Simulation summary

Compound & System & Method & Total magnetic moment per atom [Bohr magnetons per atom] \\
\hline
CrBr$_3$ & atomically thin sheet, ε$_{biax}$ = +1% in plane & r2SCAN+rVV10 & 0.75 \\